DFT results

| crystal | symmetry | system | method | remark | result |
|---|---|---|---|---|---|
| hexagonal Ga4Ca3C6 | #191 | spin-orbit: if heavy | phonons alone in r²SCAN, at 300 K | - | electron-phonon resistivity ρe-ph at T = 300 K 15.62 μΩ-cm; electron λ_mfp (300 K, r2SCAN, any SOC correction applied) 17.4 nm |
| trigonal MoSc8B12O3 | #164 | spin-orbit: if heavy | phonons alone in r²SCAN, at 300 K | - | electron-phonon resistivity ρe-ph at T = 300 K 53.39 μΩ-cm; electron λ_mfp (300 K, r2SCAN, any SOC correction applied) 4.8 nm |
| orthorhombic Be2Zr5ScB10 | #38 | spin-orbit: if heavy | phonons alone in r²SCAN, at 300 K | - | electron-phonon resistivity ρe-ph at T = 300 K 10.46 μΩ-cm; electron λ_mfp (300 K, r2SCAN, any SOC correction applied) 17.3 nm |
| Hf2CN | I41/amd | spin-orbit: if heavy | the Boltzmann equation for a metal (on r²SCAN's electron-phonon coupling, with PBEsol's spin-orbit correction) | - | electron-phonon resistivity ρe-ph at T = 300 K 12.01 μΩ-cm; phonon-limited resistivity at 300 K along the most conductive direction (r2SCAN, with any spin-orbit correction) 10.53 μΩ-cm; maximum-to-minimum directional resistivity ratio from r2SCAN with any spin-orbit coupling correction 1.59; electron λ_mfp (300 K, r2SCAN, any SOC correction applied) 10.4 nm; electron Drude lifetime τD at T = 300 K from r2SCAN, with spin–orbit correction if any 10.4 fs; 300 K resistivity of 8-nm-wide square nanowires from r2SCAN, corrected for spin-orbit interaction where applicable 18.9 μΩ-cm |
| tetragonal AlRu4Si3 | #123 | spin-orbit: if heavy | phonons alone in r²SCAN, at 300 K | - | electron-phonon resistivity ρe-ph at T = 300 K 5.32 μΩ-cm; electron λ_mfp (300 K, r2SCAN, any SOC correction applied) 31.4 nm |
| tetragonal Be2MoNb4Si | #140 | spin-orbit: if heavy | phonons alone in r²SCAN, at 300 K | - | electron-phonon resistivity ρe-ph at T = 300 K 67.90 μΩ-cm; electron MFP at 300 K 3.3 nm |
| hexagonal K3O | #193 | spin-orbit: if heavy | phonons alone in r²SCAN, at 300 K | - | electron-phonon resistivity ρe-ph at T = 300 K 33.46 μΩ-cm; electron λ_mfp (300 K, r2SCAN, any SOC correction applied) 15.9 nm |
| HfFe6Sn6 | P6/mmm | - | phonons alone in PBEsol, with the spins held in order, at 300 K | - | electron-phonon resistivity ρe-ph at T = 300 K 110.10 μΩ-cm; mean free path of conduction electrons at 300 K limited by lattice vibrations alone 4.3 nm |
| Sr7YO8 | Fm-3m | spin-orbit: if heavy | phonons alone in r²SCAN, at 300 K | - | electron-phonon resistivity ρe-ph at T = 300 K 34.16 μΩ-cm; electron λ_mfp (300 K, r2SCAN, any SOC correction applied) 10.4 nm |
| hexagonal BeTiGe | #194 | spin-orbit: if heavy | phonons alone in r²SCAN, at 300 K | - | electron-phonon resistivity ρe-ph at T = 300 K 18.47 μΩ-cm; electron λ_mfp (300 K, r2SCAN, any SOC correction applied) 15.4 nm |
| tetragonal PtNi4 | #87 | - | phonons alone in PBEsol, with the spins held in order, at 300 K | - | electron-phonon resistivity ρe-ph at T = 300 K 3.95 μΩ-cm; mean free path of conduction electrons at 300 K limited by lattice vibrations alone 43.0 nm |
| monoclinic Sc3AsSe2 | #15 | spin-orbit: if heavy | phonons alone in r²SCAN, at 300 K | - | electron-phonon resistivity ρe-ph at T = 300 K 26.69 μΩ-cm; electron λ_mfp (300 K, r2SCAN, any SOC correction applied) 6.0 nm |
| Hf2Co7 | Fmmm | - | phonons alone in PBEsol, with the spins held in order, at 300 K | - | electron-phonon resistivity ρe-ph at T = 300 K 37.44 μΩ-cm; mean free path of conduction electrons at 300 K limited by lattice vibrations alone 6.6 nm |
| hexagonal copper germanide | #194 | spin-orbit: if heavy | phonons alone in r²SCAN, at 300 K | - | electron-phonon resistivity ρe-ph at T = 300 K 7.64 μΩ-cm; electron λ_mfp (300 K, r2SCAN, any SOC correction applied) 13.0 nm |
| hexagonal BeZr3B5 | #187 | spin-orbit: if heavy | phonons alone in r²SCAN, at 300 K | - | electron-phonon resistivity ρe-ph at T = 300 K 9.44 μΩ-cm; electron λ_mfp (300 K, r2SCAN, any SOC correction applied) 15.7 nm |
| Hf3BeB5 | P-62m | spin-orbit: if heavy | the Boltzmann equation for a metal (on r²SCAN's electron-phonon coupling, with PBEsol's spin-orbit correction) | - | electron-phonon resistivity ρe-ph at T = 300 K 8.39 μΩ-cm; phonon-limited resistivity at 300 K along the most conductive direction (r2SCAN, with any spin-orbit correction) 7.59 μΩ-cm; maximum-to-minimum directional resistivity ratio from r2SCAN with any spin-orbit coupling correction 1.40; electron λ_mfp (300 K, r2SCAN, any SOC correction applied) 19.0 nm; electron Drude lifetime τD at T = 300 K from r2SCAN, with spin–orbit correction if any 22.8 fs; 300 K resistivity of 8-nm-wide square nanowires from r2SCAN, corrected for spin-orbit interaction where applicable 23.2 μΩ-cm |
| Li2PdSi | F-43m | spin-orbit: if heavy | phonons alone in r²SCAN, at 300 K | - | electron-phonon resistivity ρe-ph at T = 300 K 9.24 μΩ-cm; electron λ_mfp (300 K, r2SCAN, any SOC correction applied) 9.2 nm |
| NaNiAl4As2 | R-3m | spin-orbit: if heavy | phonons alone in r²SCAN, at 300 K | - | electron-phonon resistivity ρe-ph at T = 300 K 21.71 μΩ-cm; electron λ_mfp (300 K, r2SCAN, any SOC correction applied) 20.0 nm |
| La3AlO | Pm-3m | spin-orbit: if heavy | phonons alone in r²SCAN, at 300 K | - | electron-phonon resistivity ρe-ph at T = 300 K 23.59 μΩ-cm; electron MFP at 300 K 8.2 nm |
| hexagonal MnNbB4 | #191 | - | phonons alone in PBEsol, with the spins held in order, at 300 K | - | electron-phonon resistivity ρe-ph at T = 300 K 15.19 μΩ-cm; mean free path of conduction electrons at 300 K limited by lattice vibrations alone 8.7 nm |
| hexagonal Ta3MgB8 | #191 | spin-orbit: if heavy | the Boltzmann equation for a metal (on r²SCAN's electron-phonon coupling, with PBEsol's spin-orbit correction) | - | electron-phonon resistivity ρe-ph at T = 300 K 17.38 μΩ-cm; phonon-limited resistivity at 300 K along the most conductive direction (r2SCAN, with any spin-orbit correction) 14.82 μΩ-cm; maximum-to-minimum directional resistivity ratio from r2SCAN with any spin-orbit coupling correction 1.28; electron λ_mfp (300 K, r2SCAN, any SOC correction applied) 9.4 nm; electron Drude lifetime τD at T = 300 K from r2SCAN, with spin–orbit correction if any 11.8 fs; 300 K resistivity of 8-nm-wide square nanowires from r2SCAN, corrected for spin-orbit interaction where applicable 29.7 μΩ-cm |
| hexagonal Au2Ba | #191 | spin-orbit: if heavy | the Boltzmann equation for a metal (on r²SCAN's electron-phonon coupling, with PBEsol's spin-orbit correction) | - | electron-phonon resistivity ρe-ph at T = 300 K 20.10 μΩ-cm; phonon-limited resistivity at 300 K along the most conductive direction (r2SCAN, with any spin-orbit correction) 16.73 μΩ-cm; maximum-to-minimum directional resistivity ratio from r2SCAN with any spin-orbit coupling correction 2.01; electron λ_mfp (300 K, r2SCAN, any SOC correction applied) 12.4 nm; electron Drude lifetime τD at T = 300 K from r2SCAN, with spin–orbit correction if any 14.4 fs; 300 K resistivity of 8-nm-wide square nanowires from r2SCAN, corrected for spin-orbit interaction where applicable 34.1 μΩ-cm |
| ZrTi3C4 | R-3m | spin-orbit: if heavy | phonons alone in r²SCAN, at 300 K | - | electron-phonon resistivity ρe-ph at T = 300 K 14.34 μΩ-cm; electron λ_mfp (300 K, r2SCAN, any SOC correction applied) 19.7 nm |
| rhombohedral Sn2SbAs | #166 | spin-orbit: if heavy | the Boltzmann equation for a metal (on r²SCAN's electron-phonon coupling, with PBEsol's spin-orbit correction) | - | electron-phonon resistivity ρe-ph at T = 300 K 11.53 μΩ-cm; phonon-limited resistivity at 300 K along the most conductive direction (r2SCAN, with any spin-orbit correction) 11.44 μΩ-cm; maximum-to-minimum directional resistivity ratio from r2SCAN with any spin-orbit coupling correction 1.02; electron λ_mfp (300 K, r2SCAN, any SOC correction applied) 9.5 nm; electron Drude lifetime τD at T = 300 K from r2SCAN, with spin–orbit correction if any 6.3 fs; 300 K resistivity of 8-nm-wide square nanowires from r2SCAN, corrected for spin-orbit interaction where applicable 26.2 μΩ-cm |
| cubic Hf3MgN4 | #221 | spin-orbit: if heavy | the Boltzmann equation for a metal (on r²SCAN's electron-phonon coupling, with PBEsol's spin-orbit correction) | - | electron-phonon resistivity ρe-ph at T = 300 K 16.50 μΩ-cm; phonon-limited resistivity at 300 K along the most conductive direction (r2SCAN, with any spin-orbit correction) 16.50 μΩ-cm; maximum-to-minimum directional resistivity ratio from r2SCAN with any spin-orbit coupling correction 1.00; electron λ_mfp (300 K, r2SCAN, any SOC correction applied) 7.9 nm; electron Drude lifetime τD at T = 300 K from r2SCAN, with spin–orbit correction if any 6.6 fs; 300 K resistivity of 8-nm-wide square nanowires from r2SCAN, corrected for spin-orbit interaction where applicable 25.0 μΩ-cm |
| tetragonal Co4Mn2GeSi | #123 | - | phonons alone in PBEsol, with the spins held in order, at 300 K | - | electron-phonon resistivity ρe-ph at T = 300 K 11.80 μΩ-cm; mean free path of conduction electrons at 300 K limited by lattice vibrations alone 11.9 nm |
| cubic Co3Fe | #221 | - | phonons alone in PBEsol, with the spins held in order, at 300 K | - | electron-phonon resistivity ρe-ph at T = 300 K 2.55 μΩ-cm; mean free path of conduction electrons at 300 K limited by lattice vibrations alone 56.4 nm |
| rhombohedral La2SbTe | #166 | spin-orbit: if heavy | the Boltzmann equation for a metal (on r²SCAN's electron-phonon coupling, with PBEsol's spin-orbit correction) | - | electron-phonon resistivity ρe-ph at T = 300 K 22.23 μΩ-cm; phonon-limited resistivity at 300 K along the most conductive direction (r2SCAN, with any spin-orbit correction) 22.19 μΩ-cm; maximum-to-minimum directional resistivity ratio from r2SCAN with any spin-orbit coupling correction 1.00; electron λ_mfp (300 K, r2SCAN, any SOC correction applied) 9.8 nm; electron Drude lifetime τD at T = 300 K from r2SCAN, with spin–orbit correction if any 14.3 fs; 300 K resistivity of 8-nm-wide square nanowires from r2SCAN, corrected for spin-orbit interaction where applicable 50.0 μΩ-cm |
| cubic AlNiSi | #216 | spin-orbit: if heavy | phonons alone in r²SCAN, at 300 K | - | electron-phonon resistivity ρe-ph at T = 300 K 6.75 μΩ-cm; electron λ_mfp (300 K, r2SCAN, any SOC correction applied) 14.2 nm |
| Co3Ni | P63/mmc | - | phonons alone in PBEsol, with the spins held in order, at 300 K | - | electron-phonon resistivity ρe-ph at T = 300 K 2.22 μΩ-cm; mean free path of conduction electrons at 300 K limited by lattice vibrations alone 65.3 nm |
| C15 Fe2Y | - | - | phonons alone in PBEsol, with the spins held in order, at 300 K | relaxed again to a volume 9% smaller than its try's | electron-phonon resistivity ρe-ph at T = 300 K 26.31 μΩ-cm; mean free path of conduction electrons at 300 K limited by lattice vibrations alone 4.6 nm |
| orthorhombic WTiSi4 | #22 | spin-orbit: if heavy | the Boltzmann equation for a metal (on r²SCAN's electron-phonon coupling, with PBEsol's spin-orbit correction) | - | electron-phonon resistivity ρe-ph at T = 300 K 26.83 μΩ-cm; phonon-limited resistivity at 300 K along the most conductive direction (r2SCAN, with any spin-orbit correction) 22.91 μΩ-cm; maximum-to-minimum directional resistivity ratio from r2SCAN with any spin-orbit coupling correction 1.38; electron λ_mfp (300 K, r2SCAN, any SOC correction applied) 9.9 nm; electron Drude lifetime τD at T = 300 K from r2SCAN, with spin–orbit correction if any 16.8 fs; 300 K resistivity of 8-nm-wide square nanowires from r2SCAN, corrected for spin-orbit interaction where applicable 41.7 μΩ-cm |